PBE run on BiRuLa2O6 (R3, no. 146) finished: near-Fermi-level density of states (DOS, window half-width ≈ 0.2 eV) = 0.502 states/eV per atom, spin polarization P close to the Fermi level = -98.93 %, maximum spin magnetic moment on a single atom = 0.606 μB